clean Rh(111), etch step CCl4(g) → CCl3 (on 2 Rh) + Cl (on 3 Rh), where the CCl3 is held only through its Cl, with no bond from its C to the surface (CCl4 breaking its C-Cl bond), 0.99 nm² supercell / RPBE//r²SCAN+rVV10 (remark: not checked against measurements; its electronic state is in doubt; r2SCAN+rVV10's magnetism here may be an artefact) / E_ads before reaction (negative = bound): 0.51 eV
Mo((CH3)3CN)2(N(CH3)2)2 adsorbed on Mo(321) precovered with 7.8 O per nm², supercell area of 1.67 nm² / rev-vdW-DF2 (remark: the layer rearranges into a higher form than its reference, and a lower one may exist; it may split as it lands) / net adsorbate charge (Bader partitioning of the electron density): -1.21 e / adsorption-induced work function shift Δφ: -0.87 eV / maximum harmonic vibrational wavenumber of the adsorbate: 3092 cm⁻¹
H/GaP(001)-(2×2), reaction Si2H6(g) + H* → SiH3* + SiH4(g) (exchange with a surface group; the molecule's Si atom bonds to the surface group's H atom, and the rest of the molecule stays on the surface) at a surface P atom, singly H-terminated dimers, 1.18 nm² in-plane cell / r²SCAN+rVV10 / change in outward dipole moment per cell from the initial surface to the transition state: -0.03 e Å / Hirshfeld charge Q_Hirsh (reacting P, TS): -0.06 e / Hirshfeld charge Q_Hirsh (reacting H, TS): -0.04 e / post-step minus pre-step surface dipole moment per cell (outward positive, any released gas excluded): 0.09 e Å
bixbyite indium oxide (Ia3̄, cubic), Mo replacing In (Mo_{In}), charge +2, spin 1/2, on the In site with 6 O at a mean 2.19 Å, about C2 symmetry, nucleus: In with 6 O at 2.10 to 2.44 Å, 3.44 Å from the atom with the most spin, mean of 2 alike / HSE06 (remark: the isotropic part lacks core polarization) / ¹¹⁵In isotropic hyperfine constant: 33.0 MHz / axial hyperfine parameter b for indium-115 (with A∥ = a + 2b): 0.58 MHz
Ir(111) + 5.2 O/nm² (adsorbed on the bare surface), removal of one surface atom as IrO2(g), 0.76 nm² supercell / rev-vdW-DF2//r²SCAN+rVV10 (remark: not checked against measurements; an upper bound) / removal energy at the easiest site found, with any ligands taken from the surface: 6.36 eV
hydroxylated α-Al2O3(0001), with 15.3 bridging OH per nm², reaction O-BCl2* + H2O → O-BCl(OH)* + HCl (co-reactant's ligand exchange; following O-H* + BCl3 → O-BCl2* + HCl; the grafted B is bonded to one O of the surface), 1.37 nm² cell / rev-vdW-DF2//r²SCAN+rVV10 (remark: not checked against measurements) / adsorption energy E_ads of the reactant (negative = exothermic): -0.66 eV / energy of reaction ΔEr (reactants and products both separated): -0.58 eV / energy of reaction ΔEr at the most favourable site studied (reactants and products both separated): -0.69 eV / pre-desorption reaction energy E_rxn (vs. separated reactants): -1.02 eV / desorption energy of the gaseous byproduct: 0.44 eV
O vacancy near the interface of HfO2/SiO2 on Si(001) (model 2), 2.8 Å into a-SiO₂ from interface 3, where SiO₂ meets HfO₂ (second interface), site with 2 bonds to Si / HSE06 (remark: one site in one model; one charge is only metastable; the carrier is trapped on other atoms nearby; its rebonding leaves an atom further out short of a bond; the defect moves or rebonds away from this site; not converged with the cell's size; this method missed its lab check) / E(+1/0) − EV, with EV of Si: -1.92 eV / trap depth below the Si conduction band, +1/0 transition: 3.05 eV / (+1/0) charge transition level above the a-HfO₂ VBM: 0.83 eV / trap depth below the conduction band of amorphous HfO₂, +1/0 transition: 4.73 eV / (+1/0) charge transition level above the a-SiO₂ VBM: 1.72 eV / trap depth below the conduction band of amorphous SiO₂, +1/0 transition: 5.75 eV
AlAs (aluminum arsenide), O–O complex (O_{As}–O_{As}), charge +2, C2v symmetry, local vibrational mode: the 9th highest of 10 found about its light atoms, in a phonon gap / r2SCAN (remark: further local modes may be missing) / fraction of the mode's kinetic energy on one Al atom 1.90 Å from the defect O atom: 0.27 / fraction of the mode's kinetic energy on one of the two O atoms of the defect: 0.07 / mode kinetic energy fraction on the second of the defect's two O atoms: 0.07 / kinetic energy distribution (KED) fraction for one arsenic atom in the vicinity of the defect: 0.04 / fraction of the mode's kinetic energy on an Al atom 1.94 Å from the defect's O (largest fraction among 4 such atoms): 0.03 / KE(Al)/KE(mode) for Al at 1.94 Å from defect O (2nd highest ratio of 4 such atoms): 0.03
AlOs (Pm3̄m, cubic), vanadium replacing Al, chemical-potential range limited by precipitation of the pure elements or by vacancies forming spontaneously, without other compounds as competing phases / r2SCAN (remark: not checked against measurements) / V impurity formation energy in the Os-rich limit, referenced to bulk V: -1.43 eV / V impurity formation energy in the Al-rich limit, referenced to bulk V: -0.54 eV
MgO (magnesium oxide), B–F complex (B_{Mg}–F_{O}), charge -1, spin 1/2, about Cs symmetry, nucleus: O with 1 B at 1.41 Å and 5 Mg at 2.01 to 2.42 Å, 1.41 Å from the atom with the most spin / PBEsol on HSE06 geometries / isotropic hyperfine interaction with the oxygen-17 nucleus: -4.83 MHz / ¹⁷O anisotropic HFCC A_aniso (A∥ = A_iso + 2A_aniso): -14.6 MHz / ¹⁷O nuclear quadrupole coupling e²Qq/h: 2.99 MHz / site spin magnetisation (Voronoi-cell integration): 0.084 electrons
Ta (tantalum) (P4₂/mnm, tetragonal), migration of the H interstitial, excluding tunneling effects, along an unspecified direction / r²SCAN + harmonic transition-state theory (remark: this method missed its lab check on activation energies) / ratio of the diffusion coefficient of deuterium to that of hydrogen at 100 °C: 0.82 / ratio of the diffusion coefficient of deuterium to that of hydrogen at 400 °C: 0.77 / ratio of the diffusion coefficient of deuterium to that of hydrogen at 800 °C: 0.73
HfZrO4 (Pc), W on Hf's site, polar orthorhombic phase, Hf and Zr in alternate (001) planes, charge -1, spin 3/2, about C1 symmetry, nucleus: O with 2 Zr at 2.11 to 2.24 Å, 1 W at 2.21 Å and 1 Hf at 2.24 Å, 2.21 Å from the atom with the most spin / DD-PBE0 on HSE06 geometries / isotropic hyperfine interaction with the oxygen-17 nucleus: -3.86 MHz / ¹⁷O anisotropic HFCC A_aniso (A∥ = A_iso + 2A_aniso): 1.42 MHz / ¹⁷O nuclear quadrupole coupling e²Qq/h: -1.79 MHz / site spin magnetisation (Voronoi-cell integration): 0.073 electrons
hydroxylated (1̄11) face of monoclinic-phase HfO₂ bearing 2.3 terminal and 2.3 bridging OH groups per square nanometer, C atom (bonded to 2 H, N and C; one of 2 alike) of intact adsorbed HNEt2, areal coverage of 0.76 per square nanometer / HSE06 ΔSCF on r²SCAN+rVV10 geometries (remark: not checked against measurements) / core-level C 1s binding-energy shift (relative to C bonded to 2 H, N and C in gaseous HNEt2): -0.50 eV
amorphous Si3N4 with 4.3 NH2 and 4.3 NH per nm², band of the wag of NH2 bonded to Si (one mode per cell) at the reacting site before the step N-H* + HfCl4 → N-HfCl3* + HCl, 1.2 nm² cell / PBEsol (remark: not checked against measurements; one small patch, and a learned potential made the glass) / IR band intensity per simulation cell (electric field along the surface normal): 27 km/mol
hydroxylated monoclinic ZrO2(001), with 7.5 bridging OH per nm², reaction O-H* + InMe3 → O-InMe2* + CH4 (first ligand exchange), 1.07 nm² cell / r²SCAN+rVV10 (remark: charges from the smooth valence density) / net Bader charge of the reacting O at the TS: -1.27 e / net Bader charge of the reacting H at the TS: 0.45 e / net Bader charge of the reacting In at the TS: 1.37 e / net Bader charge of the reacting C at the TS: -0.33 e
α-cristobalite SiO₂(101) surface with 4.9 single silanol groups per nm², band of the C-C stretch of CH3 bonded to C (mixed with the antisymmetric N-C stretch of CH2 bonded to C and N; the highest in wavenumber of 3 such; one mode per cell) at the reacting site after the step O-H* + SiMe3(NEt2) → O-SiMe2(NEt2)* + CH4, 1.6 nm² surface cell / rev-vdW-DF2 (remark: not checked against measurements; the product may have lower forms) / IR band intensity per simulation cell (electric field along the surface normal): 0.0 km/mol
amorphous In-Ga-O with In:Ga = 1:2, O atom (bonded to 3 In and 1 Ga; 2.77 Å from the defect) at an O vacancy holding one H (charge +1; as H on metal; the missing O was bonded to 2 Ga; nearest metals Ga at 1.8 Å, Ga at 2.0 Å, Ga at 2.7 Å, In at 3.3 Å and In at 3.6 Å) / HSE06 on r²SCAN geometries (remark: such values missed their lab check; a learned potential made the glass) / ¹⁷O quadrupolar coupling constant C_Q: 3.51 MHz
single P adatom on a clean TiN(111) slab terminated by Ti / r²SCAN+rVV10 (remark: not checked against measurements; the program warned about an electronic state; the slab's magnetism may be an artefact) / Eb of the adatom relative to the free atom (negative = bound): -5.843 eV
Mo_Mg-doped MgZnO₂ (Pmc21) at 12.5% site fraction, 2.6×10²¹ Mo/cm³, ordered alloy, periodic array of neutral dopants, at the undoped r2SCAN lattice, site symmetry 1, no spin-orbit coupling / LAK on r²SCAN geometries (remark: not checked against measurements; the host is distorted throughout the cell; another form is close in energy, and other methods may prefer it) / mean energy of the majority-spin Mo d level in the conduction band relative to the VBM: 4.42 eV / onset of the majority-spin Mo d-derived states in the conduction band above the VBM: 3.71 eV / upper edge of the majority-spin Mo d band in the conduction band, above the VBM: 6.07 eV / filling of the majority-spin Mo d level in the conduction band: 0.0 % / Mo weight of the majority-spin Mo d level in the conduction band: 58 %
amorphous In-Ga oxide (In:Ga = 1:5), O atom (bonded to 1 In and 2 Ga; 3.10 Å from the defect) at interstitial H (charge -1; as a hydroxyl; nearest metals Ga at 2.5 Å, In at 2.7 Å, Ga at 2.7 Å, Ga at 2.9 Å and Ga at 2.9 Å) / HSE06 on r²SCAN geometries (remark: such values missed their lab check; a learned potential made the glass; metals trap two of the electrons, and in HSE06 such forms are almost never as stable as charge +1) / ¹⁷O quadrupolar coupling constant C_Q: 5.15 MHz
the aqueous cleavage of the Si-O bond of Si(OH)2F-OH by water (helped by H3PO4), 3 further explicit waters, etchant at 1 mol/L, associative path / r²SCAN-D4/SMD//B3LYP-D4 (remark: this method missed its lab check) / Gibbs free energy of activation ΔG‡ at 25 °C for the greatest climb from the reactants or any previously reached minimum: 45.0 kJ mol⁻¹ / log10 of the per-bond transition state theory rate in s⁻¹ at 25 °C in 1 M etchant: 4.9
ZnInGaO₄ (indium gallium zinc oxide) (R3m, rhombohedral), Ta replacing Zn (Ta_{Zn}), ordered model, q = +3, n_def = 1×10²⁰ cm⁻³, without phonon-carrier scattering / HSE06 (partly with r²SCAN force constants) + T-matrix and Boltzmann transport (remark: the same calculation in r2SCAN missed its lab check on dopants that give free carriers; the real, disordered material conducts heat much less well) / avg. phonon-defect scattering rate (ΔM only, f = 1.5 THz): 3.0 ns⁻¹
Ta2Si (I4/mcm), free-standing 0.83 nm diameter [100] nanowire, 21 atoms per repeat, as Ta14Si7 / r2SCAN (remark: this method missed its lab check on elements' work functions; magnetic here, unlike the bulk, perhaps spuriously) / workfunction ϕ: 3.69 eV
zb Al₀.₇₅Sc₀.₂₅N with 2.08% anion substitution by As, zero external stress, random alloy modelled by one Al₃₆Sc₁₂N₄₇As SQS / r²SCAN+rVV10 (remark: not checked against measurements) / lattice constant a: 4.514 angstrom
amorphous In-Ga-O with In:Ga = 3:1, O atom (bonded to 4 In; 3.41 Å from the defect) at interstitial H (charge +1; as a hydroxyl; nearest metals In at 2.6 Å, Ga at 2.6 Å, Ga at 2.7 Å, In at 2.9 Å and In at 2.9 Å) / LAK on r²SCAN geometries (remark: such values missed their lab check; a learned potential made the glass) / ¹⁷O quadrupolar coupling constant C_Q: -1.85 MHz
zircon-type ZrSiO₄, P–P complex (P_{Si}–P_{Si}), charge +1, spin 1/2, about Cs symmetry, nucleus: O with 1 Si at 1.61 Å and 2 Zr at 2.19 to 2.21 Å, 2.21 Å from the atom with the most spin, mean of 2 alike / DD-PBE0 on HSE06 geometries (remark: this charge is never the stable one; the sign means little, as η is near 1) / ¹⁷O nuclear quadrupole coupling e²Qq/h: 2.91 MHz
the aqueous cleavage of the Si-N bond of SiF3-NHSiH3 (a cluster model of silicon nitride) by HF, 4 further explicit waters, etchant at 1 mol/L, associative path / PBE0-D3(BJ)/SMD//B3LYP-D4 (remark: this method missed its lab check) / ΔG(INT3, adduct) vs. separated reactants at 25 °C: -44.3 kJ mol⁻¹ / relative Gibbs free energy of transition state 4 at 25 °C (Si–N bond cleavage and H transfer, separated reactants = 0): -3.5 kJ mol⁻¹ / free energy of the product complex with respect to the isolated reactants at 25 °C: -53.5 kJ mol⁻¹
atomic I adsorbed on Al-terminated D023-ZrAl3(110) / detailed balance with unit sticking on RPBE//rev-vdW-DF2 (remark: the same calculation in rev-vdW-DF2 missed its lab check on binding energies) / log10 of the rate constant for desorption in s⁻¹ at 200 °C: -14.3 / log10 of the rate constant for desorption in s⁻¹ at 300 °C: -9.4 / log10 of the rate constant for desorption in s⁻¹ at 400 °C: -5.9
Ga2O3 (C2/m), β-gallia-type structure, axes b < c < a, β = 104°, in compression along [001], other stresses relaxed / r2SCAN / Young's modulus E in the linear elastic regime: 251 GPa
a free-standing (100) film of 6 cation layers cut from cubic (fluorite, Fm-3m) CeO2, with 1 × (3 O replaced by 2 N) on each face per 29 Å² cell / r²SCAN+rVV10 (remark: the same calculation in HSE06 missed its lab check; the k-mesh can miss a band edge) / depth of the bulk valence band maximum below the average of the two surface vacuum levels: 5.60 eV
ZnO (P63mc) with Br on 1.39% of the O sites (5.9×10²⁰ cm⁻³), periodic array of neutral dopants, at the undoped r2SCAN lattice, no spin-orbit coupling / LAK on r²SCAN geometries (remark: not checked against measurements) / host-core-aligned shift of the valence band maximum (VBM) with doping: -0.004 eV / fraction of spectral weight preserved at the valence band edge: 96 % / Br contribution to the valence band maximum: 0.1 % / ΔEC on doping (host-core aligned): 0.014 eV / spectral weight retained by the conduction band edge: 99 % / CBM weight on Br: 0.5 %
amorphous In-Ga-O with In:Ga = 1:1, O atom (bonded to 2 In and 1 Ga at 1.87 to 2.12 Å), melt-quench model no. 5, without defects / r2SCAN (remark: such values missed their lab check; a learned potential made the glass) / ¹⁷O quadrupolar coupling constant C_Q: 6.10 MHz / EFG asymmetry parameter η: 0.47